First-principles data

According to PET-MAD-S 1.6+D3(BJ) (machine-learned potential), In3GaSe3S [P3m1] (+1.5% biaxial strain in the (0001) plane) has a lowest optical phonon at the zone centre (negative if imaginary) of 20.20 cm⁻¹.
At the PET-OMAD-S (machine-learned potential) level, silicon carbide [#38] (+3% equibiaxial strain in (001)) shows a lowest optical phonon at the zone centre (negative if imaginary) of 182.5 cm⁻¹.
According to DFT (PBEsol), Pb2ZrTiO6 [Cm] has a lowest optical phonon at the zone centre (negative if imaginary) of 27.52 cm⁻¹.
At the DFT (PBE) level, SrAs₂O₆ [#162] shows a lowest optical phonon at the zone centre (negative if imaginary) of 120.6 cm⁻¹.
According to SevenNet-l3i5 (machine-learned potential), Co2Pd2GeSi3 [Pm] has a lowest optical phonon at the zone centre (negative if imaginary) of 73.68 cm⁻¹.
At the PET-MAD-S 1.6 (machine-learned potential) level, Sn₃CdMgSe₅ [#8] shows a lowest optical phonon at the zone centre (negative if imaginary) of 26.59 cm⁻¹.
At the PET-OMAD-S (machine-learned potential) level, PbMg₂SeTe₂ [#44] shows a lowest optical phonon at the zone centre (negative if imaginary) of 29.83 cm⁻¹.
According to DFT-LDA, rock-salt TiN [Fm-3m] (+3.6% biaxial strain in the (001) plane) has a lowest optical phonon at the zone centre (negative if imaginary) of 440.1 cm⁻¹.
According to MACE-MPA-0 (machine-learned potential), FePI [#31] (+2% [010] uniaxial strain, lateral dimensions fixed) (remark: doubtful: it relaxed to a cell whose proportions differ from the given one's by over 8%) has a lowest optical phonon at the zone centre (negative if imaginary) of 60.63 cm⁻¹.
According to PET-MAD-S 1.6 (machine-learned potential), ordered In₀.₅Al₀.₅Sb [#156] (+0.75% [112̄0] uniaxial strain) has a lowest optical phonon at the zone centre (negative if imaginary) of 40.94 cm⁻¹.
At the SevenNet-l3i5 (machine-learned potential) level, LaAl₂Zn₂ [#164] shows a lowest optical phonon at the zone centre (negative if imaginary) of 73.67 cm⁻¹.
At the PET-OMat-S (machine-learned potential) level, Cr4GaTlC2 [P-6m2] shows a lowest optical phonon at the zone centre (negative if imaginary) of 52.51 cm⁻¹.
At the PET-OMat-S (machine-learned potential) level, LaMnPb₂ [#139] (remark: not the ground state) shows a lowest optical phonon at the zone centre (negative if imaginary) of 41.78 cm⁻¹.
According to DFT-LDA, GaAl5P3Sb3 [Cm] has a lowest optical phonon at the zone centre (negative if imaginary) of 43.97 cm⁻¹.
According to rev-vdW-DF2, ordered Ge₀.₇₅Si₀.₂₅ [#115] (-1% [001] uniaxial strain) has a lowest optical phonon at the zone centre (negative if imaginary) of 81.44 cm⁻¹.
At the GFN1-xTB (tight binding) level, ordered AlAs₀.₅P₀.₅ [#115] shows a lowest optical phonon at the zone centre (negative if imaginary) of 85.90 cm⁻¹.